Calculated properties

the gas-phase ion-pair formation e⁻ + YCl3(NCMe) → YCl2(NCMe)⁺ + Cl⁻ + e⁻, NCMe: acetonitrile / B2GP-PLYP-D3(BJ)//ωB97X-D3(BJ) (remark: not checked against measurements) / thermochemical threshold energy at 0 K 7.39 eV
the gas-phase dissociative ionization e⁻ + W(OMe) → W⁺ + OCH3 + 2 e⁻ / CCSD(T)//ωB97X-D3(BJ) (remark: not checked against measurements; a ground state's spin is unsure) / thermochemical threshold energy at 0 K 11.69 eV
gas-phase dissociative electron attachment e⁻ + Ta(NtBu)(NEt2)2 → Ta(NtBu)(NEt2)⁻ + NEt2 / r2SCAN-D4//ωB97X-D3(BJ) (remark: not checked against measurements) / thermochemical threshold energy at 0 K 3.28 eV
gas-phase dissociative ionization e⁻ + Ti(OtBu)3 → Ti(OtBu)2 + OtBu⁺ (rearranged) + 2 e⁻ / ωB97M-V//ωB97X-D3(BJ) (remark: not checked against measurements) / thermochemical threshold energy at 0 K 10.55 eV
dissociative attachment process e + MnCl₂ → Cl⁻ + MnCl in the gas phase / CCSD(T)//ωB97X-D3(BJ) (remark: not checked against measurements) / thermochemical threshold energy at 0 K 0.98 eV
gas-phase dissociative electron attachment e⁻ + In(SiMe3)Cl2 → InCl2⁻ + SiMe3 / PBE0-D3(BJ)//ωB97X-D3(BJ) (remark: not checked against measurements) / thermochemical threshold energy at 0 K -0.45 eV
EI fragmentation SiF₂(NH₂)₂ + e⁻ → [NH₂]⁺ + SiF₂(NH₂) + 2e⁻ (gas phase) / CCSD(T)//ωB97X-D3(BJ) (remark: not checked against measurements) / thermochemical threshold energy at 0 K 16.19 eV
gas-phase dissociative electron attachment e⁻ + WCp(NO) → WCp + NO⁻ / r2SCAN-D4//ωB97X-D3(BJ) (remark: not checked against measurements; a ground state's spin is unsure; a structure keeps a stray imaginary mode) / thermochemical threshold energy at 0 K 3.99 eV
gas-phase ion-pair formation e⁻ + Se(OH)(OMe) → Se(OH)⁻ + OCH3⁺ (rearranged) + e⁻ / r2SCAN-D4//ωB97X-D3(BJ) (remark: not checked against measurements) / thermochemical threshold energy at 0 K 8.02 eV
gas-phase electron–HfOCl collision process yielding the HfO⁺ fragment ion, a neutral Cl atom and 2 free electrons / PBE0-D3(BJ)//ωB97X-D3(BJ) (remark: not checked against measurements) / thermochemical threshold energy at 0 K 12.15 eV
gas-phase dissociative ionization e⁻ + Nb(O)Me → NbMe + O⁺ + 2 e⁻ / ωB97M-V//ωB97X-D3(BJ) (remark: not checked against measurements) / thermochemical threshold energy at 0 K 21.26 eV
the gas-phase dissociative electron attachment e⁻ + CrCl → Cr⁻ + Cl / r2SCAN-D4//ωB97X-D3(BJ) (remark: not checked against measurements) / thermochemical threshold energy at 0 K 3.52 eV
gas-phase dissociative ionization e⁻ + ZrCp(OH)3 → Zr(OH)3 + Cp⁺ + 2 e⁻ / PBE0-D3(BJ)//ωB97X-D3(BJ) (remark: not checked against measurements) / thermochemical threshold energy at 0 K 12.10 eV
the gas-phase dissociative ionization e⁻ + TiCl3(StBu) → TiCl3 + StBu⁺ (rearranged) + 2 e⁻ / PBE0-D3(BJ)//ωB97X-D3(BJ) (remark: not checked against measurements) / thermochemical threshold energy at 0 K 9.01 eV
EI fragmentation Hf(NH₂)₃ + e⁻ → [NH₂]⁺ + Hf(NH₂)₂ + 2e⁻ (gas phase) / r2SCAN-D4//ωB97X-D3(BJ) (remark: not checked against measurements; the spin-orbit correction may lower a closed shell slightly too much) / thermochemical threshold energy at 0 K 15.74 eV
the gas-phase dissociative ionization e⁻ + SnMe3I → SnMe2I + CH3⁺ + 2 e⁻ / ωB97M-V//ωB97X-D3(BJ) (remark: not checked against measurements) / thermochemical threshold energy at 0 K 12.64 eV
appearance of H⁺ from gaseous GeH₃(NCO) under electron impact (co-products: GeH₂(NCO) + 2 e⁻) / r2SCAN-D4//ωB97X-D3(BJ) (remark: not checked against measurements) / thermochemical threshold energy at 0 K 16.99 eV
the gas-phase dissociative ionization e⁻ + n-C6H14 → nBu + C2H5⁺ + 2 e⁻, parent molecule: hexane / CCSD(T)//ωB97X-D3(BJ) / thermochemical threshold energy at 0 K 11.83 eV
gas-phase dissociative ionization e⁻ + ZnHPh → ZnPh⁺ + H + 2 e⁻ / ωB97M-V//ωB97X-D3(BJ) (remark: not checked against measurements) / thermochemical threshold energy at 0 K 10.50 eV
CH₂⁻ formation by electron impact on gas-phase C₂H₄ (ion-pair channel, with CH₂⁺ as co-product), parent molecule: ethylene / r2SCAN-D4//ωB97X-D3(BJ) (remark: not checked against measurements) / thermochemical threshold energy at 0 K 16.96 eV
gas-phase electron–SiH₂Cl₂ collision process yielding the SiH₂Cl⁺ fragment ion, a neutral Cl atom and 2 free electrons / B2GP-PLYP-D3(BJ)//ωB97X-D3(BJ) (remark: not checked against measurements) / thermochemical threshold energy at 0 K 12.47 eV
the gas-phase dissociative ionization e⁻ + tBu-amd → CH3C(N)NC(CH3)3 + tBu⁺ + 2 e⁻, parent molecule: the neutral radical of the N,N'-di-tert-butylacetamidinato ligand / ωB97M-V//ωB97X-D3(BJ) (remark: not checked against measurements) / thermochemical threshold energy at 0 K 9.45 eV
appearance of Br⁺ from gaseous TaCl₂Br under electron impact (co-products: TaCl₂ + 2 e⁻) / ωB97M-V//ωB97X-D3(BJ) (remark: not checked against measurements; a ground state's spin is unsure) / thermochemical threshold energy at 0 K 15.75 eV
appearance of I⁺ from gaseous VI₄ under electron impact (co-products: VI₃ + 2 e⁻) / ωB97M-V//ωB97X-D3(BJ) (remark: not checked against measurements; unsure, as CCSD(T) disagrees; includes a large, rough spin-orbit shift) / thermochemical threshold energy at 0 K 11.70 eV
gas-phase dissociative electron attachment e⁻ + InCl2(Me-amd) → InCl(Me-amd)⁻ + Cl, Me-amd: N,N'-dimethylacetamidinato / B2GP-PLYP-D3(BJ)//ωB97X-D3(BJ) (remark: not checked against measurements) / thermochemical threshold energy at 0 K 1.77 eV
process e⁻ + Rh(OAc)₂ → Rh(OAc) + OAc⁻ (dissociative attachment, gas phase) / r2SCAN-D4//ωB97X-D3(BJ) (remark: not checked against measurements) / thermochemical threshold energy at 0 K 1.15 eV
reaction TaCl₄(OCH₂CF₃)(g) + e⁻ → TaCl₃(OCH₂CF₃)⁺(g) + Cl⁻(g) + e⁻ / ωB97M-V//ωB97X-D3(BJ) (remark: not checked against measurements) / thermochemical threshold energy at 0 K 6.95 eV
dissociative ionisation of gas-phase N₂H₄ by electron impact, giving NH₂⁺, neutral NH₂ and 2 outgoing electrons, parent molecule: hydrazine / ωB97M-V//ωB97X-D3(BJ) / thermochemical threshold energy at 0 K 13.89 eV
gas-phase ion-pair formation e⁻ + TaCl2(OMe) → TaCl2⁻ + OCH3⁺ (rearranged) + e⁻ / CCSD(T)//ωB97X-D3(BJ) (remark: not checked against measurements; a ground state's spin is unsure) / thermochemical threshold energy at 0 K 10.66 eV
the gas-phase dissociative ionization e⁻ + NEtMe → CH3NCHCH3 + H⁺ + 2 e⁻, parent molecule: ethylmethylaminyl radical / PBE0-D3(BJ)//ωB97X-D3(BJ) (remark: not checked against measurements) / thermochemical threshold energy at 0 K 14.98 eV
gas-phase ion-pair formation e⁻ + dmae → (CH3)2NCH2CHO⁺ + H⁻ + e⁻, parent molecule: 2-dimethylaminoethoxyl radical / ωB97M-V//ωB97X-D3(BJ) (remark: not checked against measurements) / thermochemical threshold energy at 0 K 7.86 eV
gas-phase dissociative electron attachment e⁻ + As(OMe)2 → As(OMe)⁻ + OCH3 / r2SCAN-D4//ωB97X-D3(BJ) (remark: not checked against measurements) / thermochemical threshold energy at 0 K 2.02 eV